Simulation summary

Crystal & Symmetry & Functional & Remark & Magnetic moment [μB per atom] \\
\hline
LaNdThAl6 & P-6m2 & r2SCAN & 4f moments left out & 0.00 \\
PdPBr & Cmcm & r2SCAN & - & 0.00 \\
LaPt2 & P63/mmc & r2SCAN & - & 0.00 \\
PbIO2Cl & I4mm & rev-vdW-DF2 & - & 0.00 \\
BaPdSn3 & I4mm & r2SCAN+rVV10 & - & 0.00 \\
TlCaCl3 & Pnma & r2SCAN+rVV10 & - & 0.00 \\
Cs5PtTe & R3m & rev-vdW-DF2 & - & 0.00 \\
PtBe & Cmcm & PBE & - & 0.00 \\